Task: estimate the HSE06 result for Ca_{In} in bixbyite In2O3 (Ia-3) (charge +1, spin 1, on the In site with 6 O at a mean 2.18 Å, about Ci symmetry, nucleus: In with 6 O at 2.12 to 2.32 Å, 4.81 Å from the atom with the most spin, mean of 2 alike) (remark: a lower, rearranged state exists; the isotropic part lacks core polarization).
Answer: ¹¹⁵In isotropic hyperfine constant -29.8 MHz and anisotropic ¹¹⁵In hyperfine interaction constant b (A∥ = a + 2b) 0.68 MHz

Task: estimate the r2SCAN on HSE06 geometries result for Sn on In's site next to a vacancy of In in InGaZnO4 (P2/m) (Ga and Zn ordered in rows, charge -1, spin 1/2, on the In site with 6 O at a mean 2.19 Å and the In site with 6 O at a mean 2.19 Å, about C1 symmetry, nucleus: In with 6 O at 2.14 to 2.22 Å, 5.07 Å from the atom with the most spin) (remark: the isotropic part lacks core polarization).
Answer: ¹¹⁵In isotropic hyperfine constant -6.16 MHz and anisotropic ¹¹⁵In hyperfine interaction constant b (A∥ = a + 2b) 0.25 MHz